First-principles data

Calculations on a Pt atom occupying a Pd lattice site (site 1 of 3) in La2Pd4Ga3Al [C222, no. 21] (site fraction 1/12) with r2SCAN yield a unit cell dimension a of 5.956 Å, a unit-cell parameter b of 6.485 Å, a length of lattice vector c of 10.15 Å, a mean dopant–neighbour distance over the 4 closest atoms of 2.547 Å and a ΔV/V (per-atom volumes) of -0.120 %.
Calculations on a (101)-oriented Ga2Te5 surface [I4/m, no. 87] (film thickness 5.1 Å) with HSE06 yield an ionization potential of 5.8 eV.